At the PBE0-D3(BJ)/SMD//B3LYP-D4 level, the aqueous oxidation of the Si-B bond of SiH2(OH)-BH3⁻ (a cluster model of boron-doped silicon) by H2SO5 (3 more explicit waters, c(etchant) = 1 mol/L, etchant preassembled, oxidation in multiple steps) (remark: this method missed its lab check) shows a Gibbs energy of the reactant complex relative to the separated reactants (25 °C) of 3.1 kJ/mol, a Gibbs energy of the first transition state relative to the separated reactants (H transfer, 25 °C) of 60.6 kJ/mol, a Gibbs energy of the first intermediate relative to the separated reactants (with the bond whole, 25 °C) of -11.8 kJ/mol, a Gibbs energy of the second transition state relative to the separated reactants (Si-O forms and H transfer, 25 °C) of 1.7 kJ/mol, a Gibbs energy of the second intermediate relative to the separated reactants (adduct, 25 °C) of -0.1 kJ/mol and a Gibbs energy of the third intermediate relative to the separated reactants (adduct, 25 °C) of -1.5 kJ/mol.

According to DLPNO-CCSD(T)/CBS//B3LYP-D4 plus ωB97M-V/SMD solvation, OH⁻ attack on Si(SiH$_3$)$_3$-H (a cluster representing silicon) with Si–H cleavage in water (microsolvated with 1 extra H2O, 1 mol·L⁻¹ etchant, associative (via adduct)) (remark: this method missed its lab check; with so few waters the separated reactants lie too high, so the etchant seems too reactive) has a Gibbs energy of the reactant complex relative to the separated reactants (25 °C) of 29.5 kJ/mol, a Gibbs energy of the first transition state relative to the separated reactants (Si-O forms, 25 °C) of 40.0 kJ/mol, a Gibbs energy of the intermediate relative to the separated reactants (adduct, 25 °C) of 15.3 kJ/mol, a Gibbs energy of the second transition state relative to the separated reactants (Si-H breaks and H transfer, 25 °C) of 59.6 kJ/mol and a Gibbs energy of the product complex relative to the separated reactants (25 °C) of -60.8 kJ/mol.

At the r²SCAN-D4/SMD//B3LYP-D4 level, the aqueous cleavage of the Si-Si bond of Si(OH)3-SiH(SiH3)2 (a cluster model of silicon) by HF (3 further explicit waters, etchant at 1 mol/L, associative path) (remark: this method missed its lab check) shows a Gibbs energy of the reactant complex relative to the separated reactants (25 °C) of 14.5 kJ/mol, a Gibbs energy of the first transition state relative to the separated reactants (Si-F forms, 25 °C) of 46.9 kJ/mol, a Gibbs energy of the first intermediate relative to the separated reactants (adduct, 25 °C) of 27.7 kJ/mol, a Gibbs energy of the second transition state relative to the separated reactants (Si-Si breaks, 25 °C) of 57.3 kJ/mol, a Gibbs energy of the second intermediate relative to the separated reactants (with the bond broken and a new group on the center, 25 °C) of 28.0 kJ/mol and a Gibbs energy of the product complex relative to the separated reactants (25 °C) of -98.7 kJ/mol.

According to ωB97M-V/C-PCM//B3LYP-D4, the aqueous hydrolysis by water of the Ge-O bond in the germanium silicate cluster model GeF$_3$-OSi(OH)$_3$ (extra explicit H2O: 3, medium: pure water, mechanism: associative) (remark: this method missed its lab check) has a Gibbs energy of the reactant complex relative to the separated reactants (25 °C) of 13.8 kJ/mol, a Gibbs energy of the first transition state relative to the separated reactants (Ge-O forms, 25 °C) of 11.1 kJ/mol, a Gibbs energy of the first intermediate relative to the separated reactants (adduct, 25 °C) of -26.3 kJ/mol, a Gibbs energy of the second transition state relative to the separated reactants (Ge-O forms, 25 °C) of -19.3 kJ/mol, a Gibbs energy of the second intermediate relative to the separated reactants (adduct, 25 °C) of -54.6 kJ/mol and a Gibbs energy of the third transition state relative to the separated reactants (2 H transfers, 25 °C) of -22.1 kJ/mol.

According to PBE0-D3(BJ)/SMD//B3LYP-D4, the Ge-Ge bond oxidation of Ge(GeH$_3$)$_3$-GeH$_3$ (germanium cluster model) by H$_2$O$_2$ with F⁻ in aqueous solution (3 more explicit waters, c(etchant) = 1 mol/L, etchant preassembled, oxidation in one step) (remark: this method missed its lab check) has a Gibbs energy of the reactant complex relative to the separated reactants (25 °C) of 20.5 kJ/mol, a Gibbs energy of the transition state relative to the separated reactants (2 Ge-O bonds form, Ge-Ge breaks, O-O breaks and H transfer, 25 °C) of 150.7 kJ/mol and a Gibbs energy of the product complex relative to the separated reactants (25 °C) of -292.0 kJ/mol.

At the DLPNO-CCSD(T)/CBS//B3LYP-D4 plus ωB97M-V/SMD solvation level, Si(OH)$_3$-OH + OH⁻ in water (Si-O bond cleavage) (2 extra explicit H2O, [etchant] = 1 M, associative pathway) (remark: this method missed its lab check) shows a Gibbs energy of the reactant complex relative to the separated reactants (25 °C) of -18.0 kJ/mol, a Gibbs energy of the first transition state relative to the separated reactants (Si-O forms, 25 °C) of 28.6 kJ/mol, a Gibbs energy of the intermediate relative to the separated reactants (adduct, 25 °C) of -0.2 kJ/mol, a Gibbs energy of the second transition state relative to the separated reactants (Si-O breaks, 25 °C) of 30.2 kJ/mol and a Gibbs energy of the product complex relative to the separated reactants (25 °C) of -23.4 kJ/mol.

According to r²SCAN-D4/SMD//B3LYP-D4, the aqueous cleavage of the Si-N bond of Si(NH2)2(OH)-N(SiH3)2 (a cluster model of silicon nitride) by HF with H3PO4 (3 further explicit waters, etchant at 1 mol/L, its parts already together, associative path) (remark: this method missed its lab check) has a Gibbs energy of the reactant complex relative to the separated reactants (25 °C) of -11.7 kJ/mol, a Gibbs energy of the first intermediate relative to the separated reactants (adduct, 25 °C) of -26.2 kJ/mol, a Gibbs energy of the second transition state relative to the separated reactants (2 H transfers, 25 °C) of -16.6 kJ/mol, a Gibbs energy of the second intermediate relative to the separated reactants (adduct, 25 °C) of -63.6 kJ/mol, a Gibbs energy of the third transition state relative to the separated reactants (Si-F forms and 2 H transfers, 25 °C) of -25.5 kJ/mol and a Gibbs energy of the third intermediate relative to the separated reactants (adduct, 25 °C) of -100.0 kJ/mol.

At the DLPNO-CCSD(T)/CBS//B3LYP-D4 plus ωB97M-V/SMD solvation level, the aqueous cleavage of the B-N bond of B(NH2)2-NHB(NH2)2 (a cluster model of boron nitride) by HF (3 further explicit waters, etchant at 1 mol/L, associative path) (remark: this method missed its lab check) shows a Gibbs energy of the reactant complex relative to the separated reactants (25 °C) of 14.2 kJ/mol, a Gibbs energy of the first transition state relative to the separated reactants (B-F forms, 25 °C) of 43.2 kJ/mol, a Gibbs energy of the first intermediate relative to the separated reactants (adduct, 25 °C) of -10.2 kJ/mol, a Gibbs energy of the second intermediate relative to the separated reactants (adduct, 25 °C) of 33.7 kJ/mol, a Gibbs energy of the third intermediate relative to the separated reactants (adduct, 25 °C) of 13.3 kJ/mol and a Gibbs energy of the fourth transition state relative to the separated reactants (B-N breaks, 25 °C) of 30.5 kJ/mol.

According to LC-ωPBE-D3(BJ)/SMD//B3LYP-D4, F⁻ attack on a Zr(OH)$_3$-OZr(OH)$_3$ cluster representing ZrO$_2$ with Zr–O bond rupture in aqueous medium (4 added explicit waters, c(etchant) = 1 mol/L, via initial addition of the new group to the metal) (remark: this method missed its lab check; includes the metal's uptake of water; the metal may hold too few waters; forms with a further bridge, which can be much lower, were left out) has a Gibbs energy of the reactant complex relative to the separated reactants (25 °C) of -70.1 kJ/mol, a Gibbs energy of the first transition state relative to the separated reactants (Zr-F forms, 25 °C) of -40.8 kJ/mol, a Gibbs energy of the intermediate relative to the separated reactants (with the bond whole and a new group other than water on the metal, 25 °C) of -112.5 kJ/mol, a Gibbs energy of the second transition state relative to the separated reactants (Zr-O breaks, 25 °C) of -59.3 kJ/mol and a Gibbs energy of the product complex relative to the separated reactants (25 °C) of -89.8 kJ/mol.

At the r²SCAN-D4/SMD//B3LYP-D4 level, aqueous Si–Si hydrolysis of the silicon model cluster SiH$_2$(SiH$_3$)–SiH$_3$ (direct path (no adduct), 1 extra explicit water, pure water) (remark: this method missed its lab check) shows a Gibbs energy of the reactant complex relative to the separated reactants (25 °C) of 19.6 kJ/mol, a Gibbs energy of the transition state relative to the separated reactants (Si-O forms, Si-Si breaks and H transfer, 25 °C) of 154.2 kJ/mol and a Gibbs energy of the product complex relative to the separated reactants (25 °C) of -37.2 kJ/mol.

At the ωB97M-V/SMD//B3LYP-D4 level, the aqueous cleavage of the Si-Ge bond of Si(OH)-Ge at a corner of a ten-atom cage cut from silicon and capped with H, as on a (111) face, with Si elsewhere (a cluster model of SiGe) by OH⁻ (3 more waters included explicitly, 1 mol dm⁻³ etchant, proceeds directly with no adduct) (remark: this method missed its lab check) shows a Gibbs energy of the reactant complex relative to the separated reactants (25 °C) of -18.1 kJ/mol, a Gibbs energy of the first transition state relative to the separated reactants (Si-O forms, Si-Ge breaks and H transfer, 25 °C) of 41.4 kJ/mol, a Gibbs energy of the intermediate relative to the separated reactants (with the bond broken and a new group on the center, 25 °C) of -21.5 kJ/mol, a Gibbs energy of the second transition state relative to the separated reactants (H transfer, 25 °C) of 4.0 kJ/mol and a Gibbs energy of the product complex relative to the separated reactants (25 °C) of -67.8 kJ/mol.

According to ωB97M-V/C-PCM//B3LYP-D4, the scission by HF(aq) with H₃PO₄(aq) of the Si–N bond in the Si(OH)₃-NHSi(OH)₃ cluster model of SiN_x (associative reaction path, 1 M etchant as a preformed complex, 3 added explicit waters) (remark: this method missed its lab check) has a Gibbs energy of the reactant complex relative to the separated reactants (25 °C) of 38.6 kJ/mol, a Gibbs energy of the intermediate relative to the separated reactants (adduct, 25 °C) of -4.4 kJ/mol, a Gibbs energy of the second transition state relative to the separated reactants (Si-N breaks, 25 °C) of 7.8 kJ/mol and a Gibbs energy of the product complex relative to the separated reactants (25 °C) of -65.5 kJ/mol.

According to ωB97M-V/C-PCM//B3LYP-D4, H$_3$PO$_4$-induced splitting of Hf(OH)$_3$-OHf(OH)$_3$ (HfO$_2$ model cluster) at its Hf–O bond under aqueous conditions (4 added explicit waters, c(etchant) = 1 mol/L, via initial addition of the new group to the metal) (remark: this method missed its lab check; includes the metal's uptake of water; the metal may hold too few waters; forms with a further bridge, which can be much lower, were left out) has a Gibbs energy of the reactant complex relative to the separated reactants (25 °C) of -191.9 kJ/mol, a Gibbs energy of the first transition state relative to the separated reactants (Hf-O forms, 25 °C) of -137.4 kJ/mol, a Gibbs energy of the first intermediate relative to the separated reactants (with the bond whole and a new group other than water on the metal, 25 °C) of -199.7 kJ/mol, a Gibbs energy of the second intermediate relative to the separated reactants (with the bond whole and a new group other than water on the metal, 25 °C) of -140.1 kJ/mol, a Gibbs energy of the third transition state relative to the separated reactants (Hf-O breaks, 25 °C) of -141.0 kJ/mol and a Gibbs energy of the product complex relative to the separated reactants (25 °C) of -181.9 kJ/mol.

According to ωB97M-V/SMD//B3LYP-D4, the aqueous cleavage of the Si-O bond of Si(OH)3-OSO2OH (a cluster model of SiO2 in sulfuric acid) by water (helped by NH3) (3 extra explicit H2O, [etchant] = 1 M, associative pathway) (remark: this method missed its lab check) has a Gibbs energy of the reactant complex relative to the separated reactants (25 °C) of -93.6 kJ/mol, a Gibbs energy of the first transition state relative to the separated reactants (Si-O forms, 25 °C) of -64.1 kJ/mol, a Gibbs energy of the intermediate relative to the separated reactants (adduct, 25 °C) of -78.2 kJ/mol, a Gibbs energy of the second transition state relative to the separated reactants (Si-O breaks, 25 °C) of -59.6 kJ/mol and a Gibbs energy of the product complex relative to the separated reactants (25 °C) of -98.8 kJ/mol.

At the ωB97M-V/SMD//B3LYP-D4 level, the aqueous cleavage of the Si-Si bond of Si(SiH3)(OH)2-SiH3 (a cluster model of silicon) by HF with HCl (3 further explicit waters, etchant at 1 mol/L, its parts already together, associative path) (remark: this method missed its lab check) shows a Gibbs energy of the reactant complex relative to the separated reactants (25 °C) of 13.1 kJ/mol.

According to LC-ωPBE-D3(BJ)/SMD//B3LYP-D4, the aqueous oxidation of the Ge-Ge bond of Ge(OH)2-Ge on an edge of a ten-atom cage cut from germanium and capped with H, as on a (100) face (a cluster model of germanium) by peracetic acid (3 additional explicit water molecules, 1 M etchant, stepwise oxidation) (remark: this method missed its lab check) has a Gibbs energy of the reactant complex relative to the separated reactants (25 °C) of 13.1 kJ/mol, a Gibbs energy of the first transition state relative to the separated reactants (Ge-O forms and 2 H transfers, 25 °C) of 73.0 kJ/mol, a Gibbs energy of the first intermediate relative to the separated reactants (adduct, 25 °C) of 71.1 kJ/mol, a Gibbs energy of the second transition state relative to the separated reactants (H transfer, 25 °C) of 70.9 kJ/mol, a Gibbs energy of the second intermediate relative to the separated reactants (adduct, 25 °C) of 35.5 kJ/mol and a Gibbs energy of the third transition state relative to the separated reactants (2 Ge-O bonds form, Ge-Ge breaks and O-O breaks, 25 °C) of 125.1 kJ/mol.

According to ωB97M-V/SMD//B3LYP-D4, the breaking of the Si-N bond in a cluster model of SiCN, SiF$_3$-N(CH$_3$)SiH$_3$, on reaction with HF$_2$⁻ in the aqueous phase (3 extra explicit H2O, [etchant] = 1 M, associative pathway) (remark: this method missed its lab check) has a Gibbs energy of the reactant complex relative to the separated reactants (25 °C) of 25.3 kJ/mol, a Gibbs energy of the first transition state relative to the separated reactants (Si-F forms, 25 °C) of 28.2 kJ/mol, a Gibbs energy of the first intermediate relative to the separated reactants (adduct, 25 °C) of -11.4 kJ/mol, a Gibbs energy of the second transition state relative to the separated reactants (H transfer, 25 °C) of -2.2 kJ/mol, a Gibbs energy of the second intermediate relative to the separated reactants (adduct, 25 °C) of -26.4 kJ/mol and a Gibbs energy of the third transition state relative to the separated reactants (Si-O forms, 25 °C) of -17.2 kJ/mol.

According to ωB97M-V/SMD//B3LYP-D4, Si–Ge oxidation by ClO⁻(aq) in SiGe modeled as the Si(OH)$_3$-GeH$_3$ cluster (extra explicit H2O: 3, etchant: 1 mol/L, mechanism: one-step oxidation) (remark: this method missed its lab check) has a Gibbs energy of the reactant complex relative to the separated reactants (25 °C) of 13.1 kJ/mol, a Gibbs energy of the transition state relative to the separated reactants (Si-O forms, Ge-O forms, Si-Ge breaks and O-Cl breaks, 25 °C) of 36.1 kJ/mol and a Gibbs energy of the product complex relative to the separated reactants (25 °C) of -441.9 kJ/mol.

At the PBE0-D3(BJ)/SMD//B3LYP-D4 level, Ge-Si bond oxidation by H$_2$O$_2$ + NH$_3$ in water (SiGe, cluster model Ge(SiH$_3$)$_2$(OH)-SiH$_3$) (3 more explicit waters, c(etchant) = 1 mol/L, etchant preassembled, oxidation in multiple steps) (remark: this method missed its lab check) shows a Gibbs energy of the reactant complex relative to the separated reactants (25 °C) of 14.3 kJ/mol, a Gibbs energy of the first transition state relative to the separated reactants (Si-O forms and H transfer, 25 °C) of 44.2 kJ/mol, a Gibbs energy of the intermediate relative to the separated reactants (with the bond whole, 25 °C) of 38.2 kJ/mol, a Gibbs energy of the second transition state relative to the separated reactants (Ge-O forms, Ge-Si breaks and O-O breaks, 25 °C) of 49.6 kJ/mol and a Gibbs energy of the product complex relative to the separated reactants (25 °C) of -402.1 kJ/mol.

According to DLPNO-CCSD(T)/CBS//B3LYP-D4 plus ωB97M-V/SMD solvation, F⁻ attack on a WO$_2$(OH)-OWO$_2$OH cluster representing WO$_3$ with W–O bond rupture in aqueous medium (3 added explicit waters, c(etchant) = 1 mol/L, via initial addition of the new group to the metal) (remark: this method missed its lab check; includes the metal's uptake of water; the metal may hold too few waters; forms with a further bridge, which can be much lower, were left out) has a Gibbs energy of the reactant complex relative to the separated reactants (25 °C) of -41.0 kJ/mol, a Gibbs energy of the first transition state relative to the separated reactants (W-F forms, 25 °C) of -25.6 kJ/mol, a Gibbs energy of the intermediate relative to the separated reactants (with the bond whole and a new group other than water on the metal, 25 °C) of -72.3 kJ/mol and a Gibbs energy of the product complex relative to the separated reactants (25 °C) of -36.7 kJ/mol.

According to LC-ωPBE-D3(BJ)/SMD//B3LYP-D4, the Si-Si bond scission of the silicon model cluster SiH$_3$-SiH$_3$ by F⁻ in water (no additional explicit H2O molecules, 1 mol/L etchant, associative route) (remark: this method missed its lab check; with so few waters the separated reactants lie too high, so the etchant seems too reactive) has a Gibbs energy of the reactant complex relative to the separated reactants (25 °C) of 13.6 kJ/mol, a Gibbs energy of the first transition state relative to the separated reactants (Si-F forms, 25 °C) of 21.0 kJ/mol, a Gibbs energy of the intermediate relative to the separated reactants (adduct, 25 °C) of -14.5 kJ/mol and a Gibbs energy of the product complex relative to the separated reactants (25 °C) of 35.6 kJ/mol.

According to ωB97M-V/C-PCM//B3LYP-D4, the aqueous cleavage of the Si-N bond of Si(NHSiH3)(OH)2-NHSiH3 (a cluster model of silicon nitride) by H3PO4 with H3O⁺ (3 further explicit waters, etchant at 1 mol/L, its parts already together, associative path) (remark: this method missed its lab check) has a Gibbs energy of the reactant complex relative to the separated reactants (25 °C) of 21.2 kJ/mol, a Gibbs energy of the first transition state relative to the separated reactants (Si-O forms, 25 °C) of 24.7 kJ/mol, a Gibbs energy of the first intermediate relative to the separated reactants (adduct, 25 °C) of 6.2 kJ/mol, a Gibbs energy of the second intermediate relative to the separated reactants (adduct, 25 °C) of 2.7 kJ/mol, a Gibbs energy of the second transition state relative to the separated reactants (Si-N breaks, 25 °C) of 21.0 kJ/mol and a Gibbs energy of the product complex relative to the separated reactants (25 °C) of -45.9 kJ/mol.

At the ωB97M-V/SMD//B3LYP-D4 level, the reaction in which aqueous peracetic acid oxidizes the silicon–hydrogen bond of the SiH(GeH$_3$)(OH)-H cluster model for SiGe (3 additional explicit water molecules, 1 M etchant, stepwise oxidation) (remark: this method missed its lab check) shows a Gibbs energy of the reactant complex relative to the separated reactants (25 °C) of 18.4 kJ/mol, a Gibbs energy of the first intermediate relative to the separated reactants (adduct, 25 °C) of 66.7 kJ/mol, a Gibbs energy of the second intermediate relative to the separated reactants (adduct, 25 °C) of 31.6 kJ/mol, a Gibbs energy of the third transition state relative to the separated reactants (H-O forms, Si-H breaks, O-O breaks and 3 H transfers, 25 °C) of 105.9 kJ/mol and a Gibbs energy of the product complex relative to the separated reactants (25 °C) of -431.0 kJ/mol.

According to LC-ωPBE-D3(BJ)/SMD//B3LYP-D4, the oxidative attack of H$_2$O$_2$ together with HF on the Si–Si bond of the silicon model cluster SiF$_3$-SiH$_3$ in water (3 more explicit waters, c(etchant) = 1 mol/L, etchant preassembled, oxidation in multiple steps) (remark: this method missed its lab check) has a Gibbs energy of the reactant complex relative to the separated reactants (25 °C) of 31.1 kJ/mol, a Gibbs energy of the first transition state relative to the separated reactants (Si-O forms and 2 H transfers, 25 °C) of 33.2 kJ/mol, a Gibbs energy of the intermediate relative to the separated reactants (adduct, 25 °C) of 33.5 kJ/mol, a Gibbs energy of the second transition state relative to the separated reactants (2 Si-O bonds form, Si-Si breaks, O-O breaks and H transfer, 25 °C) of 81.7 kJ/mol and a Gibbs energy of the product complex relative to the separated reactants (25 °C) of -540.7 kJ/mol.